Simulation summary

We ran LAK on r2SCAN geometries on an O atom (bonded to 3 In at 2.08 to 2.13 Å) in amorphous In-Ga-Zn-O (In:Ga:Zn = 4:1:1) (quenched sample no. 3, free of defects) (remark: such values missed their lab check; a learned potential made the glass) and found that its ¹⁷O QCC (C_Q) is 4.97 MHz.

We ran PBEsol ΔSCF on r2SCAN+rVV10 geometries on an Al atom (in CH3Al; bonded to C, and to 3 Ru of the surface) of reacted AlMe2Cl (split into CH3Al (on Ru), CH3 (on Ru) and Cl (on Ru)) on bare Ru(0001) (coverage 0.99 per nm²) (remark: not checked against measurements; other products may be lower) and found that its Al 2p3/2 core-level shift (CLS) referenced to Al coordinated by 2 C and Cl in the free AlMe2Cl molecule, aligned to the vacuum level by adding the adsorbate-free surface's work function is -2.91 eV.

We ran PBEsol (partly with r2SCAN force constants) + T-matrix and Boltzmann transport on the Zn_Si defect in β-Si₃N₄ [P6₃/m, No. 176] (direction-averaged, q = -2, n_def = 1e20 cm⁻³, carrier-phonon scattering not included) (remark: the same calculation in r2SCAN missed its lab check on dopants that give free carriers; the defect's scattering is probably a little low; may not be converged in the phonon mesh; this method makes the pure crystal's conductivity far too high) and found that its additional thermal resistivity at room temperature is 9.4 m K/kW.

We ran rev-vdW-DF2 on an ordered monolayer of the carboxylic acid C5H10O2 (R-COOH → RCOO* + ½ H2, R = butyl) on pristine (111) facet of Cu (areal density 3.64 nm⁻², 1-molecule supercell) (remark: not checked against measurements) and found that its grafting energy per molecule from the vapour onto the ungrafted surface (favourable when negative) is -0.88 eV, its SAM formation energy per area vs the unfunctionalized surface and gas-phase precursor (favorable when negative) is -3.2 eV/nm² and its work function Φ of the uncoated substrate is 5.07 eV.